We ran LDA on monoclinic MgCd₂Zn₃O₆ [#8] and found that its average electron effective mass is 0.11 mₑ. When GeSi5 [Imm2] (+2% uniaxial strain along [001]) is calculated with CHGNet 0.3.0 (machine-learned potential) (remark: without LO-TO splitting), the highest Γ-point phonon frequency is 384 1/cm. When monoclinic TaNb₅Bi₆ [#8] is calculated with r²SCAN, the mean Bi-site bond distance (CN = 6) is 2.881 Å. When monoclinic SrAg₄SnO₄ [#5] is calculated with PBE, the mh* (harmonic average over directions) is 1.674 mₑ. We ran PBEsol on orthorhombic Pt₃Pd [#65] (-1% uniaxial strain along [100]) and found that its distance from Pd to its farthest first-shell neighbor is 2.764 Å and its avg. transverse strain εT is 0.370 %. We ran PBEsol on monoclinic MnFeCo₂ [#10] (-1.2% biaxial strain in the (010) plane) and found that its a-axis lattice constant is 2.400 Å, its unit-cell parameter b is 3.983 Å, its unit cell dimension c is 4.559 Å, its theoretical density is 8.824 g/cm3, its mean nearest-neighbour distance is 2.399 Å and its shortest Fe–X distance (X in the first shell) is 2.400 Å. When orthorhombic ordered Ga₁.₅Al₀.₅NAs [#35] (+2% biaxial strain in the (001) plane) is calculated with r²SCAN, the calculated VBM–CBM gap is 0.00 eV. When cubic AuPdPtSn [#216] is calculated with PBE, the DOS within ~0.2 eV of EF is 0.419 states/eV per atom and the ⟨vF⟩ is 8.995 10⁵ m/s. We ran PET-OMat-S (machine-learned potential) on tetragonal ZrVHg [#107] and found that its enthalpy of formation is 0.17 eV per atom. We ran EAM (force field) on orthorhombic ordered W₀.₅Mo₀.₅ [#65] (+1.6% uniaxial strain along [001]) and found that its volume is 15.9 Å³/atom. When trigonal Te is calculated with PET-OMat-S+D3(BJ) (machine-learned potential), the minimum optical phonon frequency ω_min at the Γ point (imaginary modes negative) is 81.25 1/cm. We ran MACE-MPA-0+D3(BJ) (machine-learned potential) on trigonal MoSSe [#164] and found that its second-order elastic constant C44 is 9.93 GPa and its Poisson's ratio from the Hill-averaged bulk and shear moduli is 0.273. When rhombohedral ZrSiC₂ [#160] is calculated with SevenNet-l3i5 (machine-learned potential) (remark: without LO-TO splitting), the highest Γ-point phonon frequency is 735 1/cm. When hexagonal YMn₃Nb₃Ge₆ [#183] is calculated with r²SCAN, the calculated VBM–CBM gap is 0.00 eV. When trigonal Sc₃YIn₂Ga₃N₉ [#157] is calculated with MACE-MPA-0 (machine-learned potential), the volume is 11.5 Å³/atom. We ran MACE-MPA-0 (machine-learned potential) on monoclinic PdNiGeSi [#6] (+2.4% uniaxial strain along [100], other dimensions held) and found that its strain energy is 4.831 meV/atom and its applied uniaxial stress (σ > 0 for tension) is 4.400 GPa. When TiO2 (anatase, I41/amd) is measured, the smallest direct gap is 3.5 eV. When hexagonal TiO₂ [#180] is calculated with PBEsol, the calculated lowest direct bandgap is 3.514 eV. When a sheet of MgCaCl4 is calculated with PBE, the a-axis lattice constant is 3.878 Å, the unit-cell parameter b is 6.775 Å, the mean nearest-neighbour distance is 2.576 Å and the thickness t measured between outermost atomic centres is 2.827 Å. When rhombohedral HfNbSi₂ [#166] is calculated with PBEsol, the volume is 17.5 Å³/atom. We ran r²SCAN on monoclinic ordered Zr₀.₅Ti₀.₅V₂Si₆ [#3] and found that its DOS within ~0.4 eV of EF is 0.335 states/eV per atom. When a 2D sheet of ordered HfS₁.₂₅Se₀.₇₅ is calculated with PBEsol (remark: doubtful), the calculated VBM–CBM gap is 0.79 eV. We ran PET-OMat-S (machine-learned potential) on trigonal TaMoN₂ [#164] and found that its enthalpy of formation is -0.76 eV per atom. We ran PET-MAD-S 1.6 (machine-learned potential) on monoclinic GeSi₈C₃ [#8] (+1% uniaxial strain along [001]) and found that its volume is 16.0 Å³/atom. When orthorhombic PbB₂CGe [#46] (at 9 GPa) is calculated with LAK, the DOS within ~0.2 eV of EF is 0.122 states/eV per atom.